| Compound | Space group | Method | Remark | Bulk over shear modulus | Longitudinal sound speed [km/s] | Transverse sound speed [km/s] | Mean sound speed [km/s] | Debye temperature [K] | Minimum lattice thermal conductivity [W/(m K)] |
|---|---|---|---|---|---|---|---|---|---|
| Y<sub>8</sub>GaAs<sub>3</sub>Se<sub>4</sub> | R-3m, No. 166 | r2SCAN meta-GGA | metallic, and in good metals electrons carry most of the heat | 1.50 | 5.07 | 3.01 | 3.34 | 341 | 0.73 |